{"compound": "perovskite BaTiO3 with 2 Nd for Ba and 2 Al for Ti in 8 formula units", "system": "one quasi-random cell, stress-free, space group Cm, pseudocubic axes a ≤ b ≤ c, single domain at 0 K and fixed strain", "method": "PBEsol", "remark": "the same calculation in r2SCAN+rVV10 missed its lab check; the cell is polar, so this may be a frozen ferroelectric's response", "minimum principal static relative permittivity": 50.8, "intermediate principal value of the static permittivity tensor": 78.9, "highest principal value of the static permittivity tensor": 314}